Calculated properties

When rhombohedral InAl<sub>3</sub>(BO<sub>3</sub>)<sub>4</sub> (R32, rhombohedral) is calculated with DFT-r2SCAN, the energy spacing of the two uppermost valence bands is 0.00 eV.
When triclinic Rb<sub>4</sub>SnGeSe<sub>6</sub> (P1, triclinic) is calculated with r2SCAN+rVV10, the energy spacing of the two uppermost valence bands is 0.01 eV.
When trigonal Bi<sub>4</sub>GeSe<sub>7</sub> (P-3m1, trigonal) is calculated with r2SCAN+rVV10, the energy spacing of the two uppermost valence bands is 0.09 eV.
When monoclinic Ga<sub>2</sub>SbOCl<sub>7</sub> (P2<sub>1</sub>/m, monoclinic) is calculated with r2SCAN+rVV10, the energy spacing of the two uppermost valence bands is 0.00 eV.
We ran r2SCAN+rVV10 on monoclinic C<sub>3</sub>H<sub>5</sub>N<sub>2</sub>O<sub>4</sub>PZn (P2<sub>1</sub>/c, monoclinic) and found that its energy spacing of the two uppermost valence bands is 0.00 eV.
We ran r2SCAN+rVV10 on monoclinic Zn<sub>3</sub>PAt<sub>3</sub> (Pm, monoclinic) and found that its energy spacing of the two uppermost valence bands is 0.06 eV.
We ran DFT-r2SCAN on monoclinic PbTi<sub>3</sub>O<sub>7</sub> (P2<sub>1</sub>/m, monoclinic) and found that its energy spacing of the two uppermost valence bands is 0.00 eV.
We ran DFT-r2SCAN on trigonal BaZn<sub>2</sub>As<sub>2</sub> (P-3m1, trigonal) and found that its energy spacing of the two uppermost valence bands is 0.00 eV.